Calculated properties

Cd$_2$SSe$_4$Zn$_3$ (space group No. 160), neutral Zn-site vacancy (site 1 of 3), simulation box of 30 atoms by HSE06 hybrid DFT (remark: doubtful: the moment doesn't fit the electron count, so bands are partly filled on this k-mesh) → theoretical widest gap near the Fermi level 1.599 eV, theoretical gap between filled and empty levels 0.000 eV, net spin moment of the cell 1 μB, largest spin moment on one atom 0.162 μB
Cu$_2$HfSe$_3$ (space group No. 2), I on the Se site (next to 3 Cu and 3 Hf), sublattice concentration 1/12 by optB88-vdW (remark: doubtful: it includes the strain energy of another functional's geometry) → substitution energy 1.35 eV
Tl2CdGeS4 (space group I-42m) by SevenNet-l3i5 (machine-learned potential) → volume 26.3 Å³/atom
Ti7Nb3Ga3Sb3 (space group P-62m), neutral Ga-on-Sb antisite, 32-atom cell by AM05 → density of states within about 0.4 eV of the Fermi level 0.871 states/eV per atom
Cu$_2$Sc$_2$Sn (space group No. 127), (100)-oriented surface, thickness t = 7.1 Å by DFT (PBEsol) (remark: doubtful) → density of states within about 0.2 eV of the Fermi level 0.779 states/eV per atom
AlAs$_3$In$_5$Sb$_3$ (space group No. 38), neutral Al antisite on the Sb site (6-fold site), simulation box of 24 atoms by r2SCAN meta-GGA → density of states within about 0.4 eV of the Fermi level 0.379 states/eV per atom
Ir$_4$Ru (space group No. 87), (110)-oriented surface, thickness t = 17.1 Å by r2SCAN+SOC → density of states within about 0.2 eV of the Fermi level 1.000 states/eV per atom
As$_2$Mg$_2$Sr (space group No. 164), (10$\bar{1}$1)-oriented surface, thickness t = 6.8 Å by HSE06 hybrid DFT → theoretical band gap 2.18 eV
AgLa$_6$Mg$_5$ (space group No. 65), (010)-oriented surface, thickness t = 16.5 Å by r2SCAN meta-GGA → surface energy 0.87 J/m2
ordered Ba$_2$Si$_{0.5}$Ge$_{0.5}$ (space group No. 166), neutral Ba-site vacancy (next to 1 Ge and 3 Si), simulation box of 24 atoms by r2SCAN meta-GGA → mean outward shift of the defect site's first shell of neighbours 0.136 Å, largest shift of a host atom 0.319 Å
Se$_4$SnZr (space group No. 31), 2D form, thickness 1 layer by r2SCAN meta-GGA (remark: doubtful: it includes the strain energy of another functional's geometry) → formation energy -0.92 eV/atom
LaO$_4$V (space group No. 88), (001)-oriented surface, thickness t = 5.9 Å by DFT (PBEsol) → surface energy 0.62 J/m2
GeScTb, (001)-oriented film, ~8 Å thick, outermost Tb replaced by Lu by r2SCAN meta-GGA → work function 2.62 eV
LaPd$_2$Sc (space group No. 123), neutral La-site vacancy, simulation box of 32 atoms by optB88-vdW → density of states within about 0.4 eV of the Fermi level 0.784 states/eV per atom
BeCdHgTe$_3$ (space group No. 8), (010)-oriented surface, thickness t = 10.9 Å by HISS+SOC → theoretical band gap 2.19 eV
Au$_2$Pd$_6$Pt (space group No. 12), (100)-oriented surface, thickness t = 8.3 Å by r2SCAN meta-GGA → surface energy 1.63 J/m2
As$_4$HfNi$_2$Pd$_2$TiZr (space group No. 6) by r2SCAN meta-GGA → volume 16.5 Å³/atom
Pd4CoNi3Ge4 (space group I-42m) by DFT (PBEsol) → formation energy -0.48 eV/atom
AgCuF$_6$K$_2$ (space group No. 139), neutral interstitial Cu, simulation box of 30 atoms by HSE06 hybrid DFT → density of states within about 0.4 eV of the Fermi level 0.244 states/eV per atom
Ca$_3$MgO$_4$ (space group No. 47), Zn on the Mg site, sublattice concentration 1/4 by r2SCAN meta-GGA → theoretical widest gap near the Fermi level 4.248 eV, theoretical gap between filled and empty levels 4.248 eV
CoNi$_2$Pt (space group No. 119), (100)-oriented surface, thickness t = 7.2 Å by r2SCAN meta-GGA → mean distance to the nearest neighbour 2.497 Å, distance between the film's outermost nuclei 5.447 Å, shortest distance between two atoms 2.474 Å
Hf3Zr3C4N2 (space group P-3m1), neutral Hf vacancy (next to 6 C), 36-atom cell, from the pure elements by r2SCAN meta-GGA → formation energy 8.13 eV
Ir$_2$LaTa$_2$ (space group No. 139), neutral La-site vacancy, 25-atom supercell, referenced to the pure elements by PET-MAD-S 1.6 (machine-learned potential) → formation energy 4.52 eV
rutile O$_2$Ru, (110)-oriented surface, thickness t = 12.6 Å by DFT (PBEsol) → surface energy 1.32 J/m2
Ir2Pd2Co3NiSi4 (space group Fmm2) by r2SCAN+rVV10 → volume 12.2 Å³/atom
stannite Cu$_2$GeHgS$_4$ (space group No. 121), (100)-oriented surface, thickness t = 13.6 Å by DFT (PBEsol) → surface energy 0.74 J/m2
CuTe$_8$V$_4$ (space group No. 216) by MS-PBEl → density of states within about 0.4 eV of the Fermi level 0.447 states/eV per atom, spin polarisation near the Fermi level 29.02 %, largest spin moment on one atom 1.792 μB
Re2SSeTe2 (space group P-1) by r2SCAN+D3(BJ) (remark: doubtful) → mean electron effective mass 1.36 m_e
GaSe (space group No. 12), 2D form, 2-layer-thick film by PET-OMAD-S+D3(BJ) (machine-learned potential) → cleavage energy 0.49 J/m2
AsTi (space group No. 198), (001)-oriented surface, thickness t = 7.5 Å by DFT (PBEsol) → density of states within about 0.4 eV of the Fermi level 0.858 states/eV per atom
TiNb (space group P4/nmm), (001) surface, 19.3 Å film by r2SCAN meta-GGA → density of states within about 0.2 eV of the Fermi level 1.445 states/eV per atom
Ag$_2$AuPt (space group No. 187), (11$\bar{2}$0)-oriented surface, thickness t = 4.2 Å by MS-PBEl (remark: doubtful: it includes the strain energy of another functional's geometry) → surface energy 1.29 J/m2